formula & system & theory & remark & result \\
\hline
amorphous SiO$_2$ with 4.1×10¹⁴ OH/cm² & reaction O-[C3H9Si]* + InCp → O-In* + [C3H9Si]C5H5 (InCp = (cyclopentadienyl)indium) at a full inhibitor layer of (dimethylamino)trimethylsilane (bound by SiMe3(NMe2) + H* → SiC3H9* + C2H7N; 2.8 per nm²), supercell area 1.45 nm², p$_{gas}$ = 10 Pa & transition-state theory on r2SCAN+rVV10 & not checked against measurements; one patch of a glass that a learned potential made; the slab has a lower form; with estimated vibrations & lg(r$_{net}$ / s⁻¹) per site, competing pathways excluded, T = 150 °C -23.8; lg(r$_{net}$ / s⁻¹) per site, competing pathways excluded, T = 250 °C -19.1; lg(r$_{net}$ / s⁻¹) per site, competing pathways excluded, T = 350 °C -15.8 \\
perovskite-phase PbTiO$_3$ & (001) film at +3% biaxial strain, space group Pmc21, pseudocubic axes a ≤ b & r2SCAN+rVV10 & not checked against measurements; functionals give different space groups & average a-axis polar displacement of titanium atoms 0.242 Å; average polar shift of Ti in the b direction 0.242 Å; mean Ti polar displacement along the c axis 0.000 Å \\
bare TiN(100) & reaction C4H9S* + H2O → BuSH + OH* at a full inhibitor layer of butanethiol (bound by BuSH → C4H9S* + ½ H2; 5.6 per nm²), 1.78 nm² cell & rev-vdW-DF2//r2SCAN+rVV10 & r2SCAN+rVV10 missed its lab check on layers' densities and losses & transition-state level, with the zero of energy at the separated reactants -0.50 eV; energy of the adsorbed products relative to the separated reactants -0.60 eV; overall reaction energy, separated reactants to separated products 0.16 eV; E(separated products) − E(separated reactants), with the surface annealed -0.06 eV; energy of desorption of the volatile product 0.76 eV \\
amorphous In$_2$O$_3$ & In atom (bonded to 5 O; to 6 O without the defect; 3.18 Å from the defect) at an O vacancy holding two H (charge 0; as two H on metals; the missing O was bonded to 4 In; nearest metals In at 2.1 Å, In at 2.4 Å, In at 2.7 Å, In at 2.8 Å and In at 3.5 Å) & LAK on r2SCAN geometries & such values missed their lab check, which had only other elements; a learned potential made the glass; includes a lasting rearrangement of the glass & ¹¹⁵In NQCC (C_Q) 177 MHz \\
the aqueous cleavage of the Si-N bond of SiF3-NHSiH3 (a cluster model of silicon nitride) by HF2⁻ & no further explicit waters, etchant at 1 mol/L, associative path & r2SCAN-D4/SMD//B3LYP-D4 & this method missed its lab check; the change with temperature is unreliable; with so few waters the separated reactants lie too high, so the etchant seems too reactive; ωB97M-V's Si-N barriers are far below those from measured etch rates & lg(k/s⁻¹) per bond from Eyring theory at 80 °C and c(etchant) = 1 mol/L 7.9 \\
(N$_2$)_i in amorphous In–Ga–Zn–O (In:Ga:Zn = 3:2:1) & E$_F$ at the conduction band minimum, N$_2$ gas reservoir, average for sites adjoining voids & DD-PBE0 & a learned potential made the glass; not checked against measurements; without dispersion & E$_{form}$, charge state 0 1.52 eV \\
AlN(0001), with NH2 on three in four of the top Al atoms and NH3 on the rest & reaction Mo(MeCp)(CO)2(NO) → Mo(MeCp)(CO)(NO)* + CO (Mo(MeCp)(CO)2(NO) = dicarbonyl(methylcyclopentadienyl)(nitrosyl)molybdenum), 1.00 nm² cell & r2SCAN+rVV10 & the polar slab has an unscreened field & d(Mo–N) of the new bond in the product 2.41 Å \\
gas-phase reaction WF6 + Si(OH)2(OSiH3)2 → W(OSi(OH)(OSiH3)2)F5 + HF & second reactant: a molecular model of a geminal silanol; surface modeled: silica & ωB97X-D3(BJ) & - & W–F interatomic distance for the bond that reacts in the first reactant 1.84 Å; BO_Mayer(W–F) of the reacting bond in reactant 1 1.09; W Hirshfeld charge (first reactant) 0.99 e; length of the reacting H–O bond in the second reactant 0.96 Å; MBO of the reacting H–O bond in reactant 2 0.93 \\
the (30-31)[1-210] symmetric tilt grain boundary in hcp Zr & - & PBEsol & not checked against measurements; a lower structure may exist; the work of separation may be too high; may not be converged; may depend on the cell's size & work of separation of the interface 3.31 J/m² \\
an isolated pair of neutral K and Co atoms & lowest electronic state found, head-on collision, by centre-of-mass energy & scalar-relativistic MP2 & not checked against measurements & distance of closest approach at 1 eV 1.811 Å; distance of closest approach at 100 eV 0.894 Å; distance of closest approach at 300 eV 0.692 Å; distance of closest approach at 1000 eV 0.497 Å; distance of closest approach at 3000 eV 0.3317 Å \\
gaseous AlF(NH2)2⁺ & doublet, cation of: diamidofluoroaluminium & ωB97X-D3(BJ) & - & lowest Hirshfeld group spin population among the amido ligands 0.07; maximum integrated Hirshfeld spin density on one amido group 0.90 \\
cleavage of the HOCH$_2$CH$_2$O–H bond in gas-phase HOCH$_2$CH$_2$OH & parent molecule: ethylene glycol & ωB97M-V//ωB97X-D3(BJ) & not checked against measurements & ΔE$_{diss}$(0 K) 4.38 eV \\